Crystal  Method  Remark  d(ad–Mn), shortest, most stable site [Å]  Adatom z coordinate at its ground-state site, with the clean surface's topmost atom at z = 0 [Å]  net Bader charge at the lowest-energy adsorption site [e]  Absolute Hirshfeld spin moment of the adatom at its most stable site [μ_B]
single Co adatom on the Ta(110) surface whose outermost layer is one-quarter Mn  PBEsol  the adatom is partly embedded, or the surface buckles under it; functionals disagree on its spin; the clean slab's structure differs between functionals; the added element's arrangement is assumed  2.10  0.00  -0.84  0.01